Calculated properties

We ran ωB97M-V/SMD//B3LYP-D4 on H<sub>3</sub>PO<sub>4</sub>-assisted hydrolysis of the Si–Ge bond in the SiGe cluster model Si(GeH<sub>3</sub>)<sub>3</sub>-GeH<sub>3</sub> in aqueous solution (1 M etchant, +3 explicit H2O, direct reaction, no adduct formed) (remark: this method missed its lab check; rough, as its top isn't a saddle; ωB97M-V's barriers for Ge and SiGe are far above those from measured etch rates) and found that its Gibbs energy of activation at 25 °C taken as the largest increase from the reactants or any preceding minimum is 139.2 kJ mol⁻¹, its common logarithm of the transition-state theory (TST) rate per bond per second in 1 molar etchant at 25 °C is -11.6 and its log10 of the dilute-limit bimolecular TST rate constant per bond in M⁻¹ s⁻¹ at 25 °C is -11.6.
When Sr-site-substituted SrTiO<sub>3</sub> in the perovskite structure (4 Ba per 8 f.u.) (one quasi-random cell, (110) film at 0% biaxial strain, space group Cc, pseudocubic axes a ≤ b) is calculated with PBEsol (remark: the same calculation in PBEsol on the r2SCAN+rVV10 structure missed its lab check; for one orientation of the dopants), the optical dielectric constant along the a axis is 6.09, the relative permittivity at optical frequencies for E ∥ b is 6.09 and the cc component of the high-frequency dielectric tensor ε<sub>∞</sub> is 6.09.
When the reaction O(surface) + 2 HF(g) → 2 F(surface) + H2O(g) on rearranged form of fluorinated α-Al2O3(1-102), with terminal F and bridging F, after replacing 3.3 O per nm² by 2 F each (surface area of 1.22 nm² per cell) is calculated with RPA@PBEsol//r2SCAN+rVV10 (remark: not checked against measurements; a rebuilt layer, which a real surface needn't reach), the mean reaction energy between zero coverage and this coverage is -1.56 eV.
When the gas-phase abstraction Rh(EtCp)(cod) + H → Rh(cyclo[CH2CH2CHCHCH2CHCHCH])(EtCp) + H2 (cod: 1,5-cyclooctadiene) is calculated with r2SCAN-D4//ωB97X-D3(BJ) (remark: the same calculation in ωB97M-V missed its lab check on transition metals' reaction enthalpies), the ΔH of reaction at 298 K is -77.5 kJ mol⁻¹.
When the band of the skeletal bend at CH bonded to two C and Rh (mixed with the antisymmetric Rh-C stretch of CH bonded to two C and Rh; Rh-C stretch of CH bonded to two C and Rh; the 3rd highest in wavenumber of 3 such; one mode per cell) at the reacting site before the step C5H5* + H* → CpH (earlier: CpH dissociates at a bond to H) on pristine Rh(111) slab (in-plane cell area of 1.0 nm²) is calculated with r2SCAN+rVV10, the relative weight of the specified vibration in the band is 35 %.
We ran HSE06 on Ti on Mg's site next to a vacancy of Mg in MgO (space group Fm-3m) (in its lowest form at each charge) (remark: not checked against measurements) and found that its transition level ε(0/1−) measured from the VBM is 3.96 eV, its shift per unit pressure of the (0/-1) defect level measured from the valence band edge, E<sub>T</sub> − E<sub>V</sub> is 14 meV/GPa and its d(E<sub>C</sub> − E<sub>T</sub>)/dp, 0/-1 level is 50 meV/GPa.
When substitutional Ag on the W site in amorphous Ru<sub>46</sub>W<sub>28</sub>N<sub>26</sub> (average over sites) is calculated with PBEsol on r2SCAN geometries (remark: not checked against measurements; a learned potential made the glass; only 2 sites gave a value), the substitution energy relative to bulk Ag and bulk W is 2.23 eV.
When W at a Σ = 13 (431)[-111] symmetric tilt GB in face-centred cubic Cu (replacing Cu at the most compressed boundary site, coverage of one solute atom per 0.98 nm²) is calculated with r2SCAN (remark: this method missed its lab check), the E<sub>seg</sub> vs. substitutional solute in bulk Cu (E<sub>seg</sub> < 0: segregation favored) is -0.09 eV.
We ran rev-vdW-DF2//r2SCAN+rVV10 on the etch step (*O)SiF3 + FNO(g) → *ONO + SiF4(g) (FNO breaking the last Si-O back bond; once the site has reacted with 2 HF) on a-SiO<sub>2</sub> with a surface fluorine concentration of 4.1 at./nm² (reacting Si initially has nearest neighbors F at 1.56, 1.57 and 1.57 Å and O at 1.60 Å and loses its bond to the one at 1.60 Å, 1.45 nm² cell) (remark: r2SCAN+rVV10 missed its lab check on barriers; a lower path may exist; one patch of a glass that a learned potential made; one site of one small amorphous model; the surface is metastable, as it has a lower form) and found that its activation barrier relative to the adsorbed reactants is 0.60 eV, its transition-state energy relative to the separated reactants is 0.21 eV and its transition-state energy relative to the adsorbed products is 0.10 eV.
We ran RPBE//rev-vdW-DF2 on HCO adsorbed on Mo(321) with a precoverage of 3.6 N(CH<sub>3</sub>)<sub>2</sub> nm⁻² (in-plane cell area 1.11 nm²) (remark: the same calculation in rev-vdW-DF2 missed its lab check on clean surfaces) and found that its formation energy taking CH<sub>4</sub>(g), H<sub>2</sub>O(g) and H<sub>2</sub>(g) as reference states is 1.29 eV and its change in adsorbate binding energy from the clean surface (positive = weakened, negative = strengthened) is 0.41 eV.
When one additional O atom incorporated in an amorphous W<sub>39</sub>Si<sub>23</sub>N<sub>38</sub> matrix (ensemble average over cells) is calculated with r2SCAN on a learned potential's geometries (remark: a learned potential made the glass; too high, as those sites weren't relaxed in DFT), the median ΔE of the other sites relative to the lowest-energy site is 2.92 eV.
We ran RPBE//rev-vdW-DF2 on the reaction Ni(CH2CHCH2)(Cp)* → Ni(CH2CHCH2)* + (Cp)* on Si-terminated NiSi2(111) precovered with 7.8 Cl per nm² (in-plane cell area 1.15 nm²) (remark: the surface itself rearranges; the layer rearranges into a higher form than its reference, and a lower one may exist; DFT didn't follow the whole path) and found that its E<sub>TS</sub> − E<sub>IS</sub>, with the adsorbed reactant as initial state is 4.32 eV and its saddle-point energy with respect to the gaseous reactant is 4.30 eV.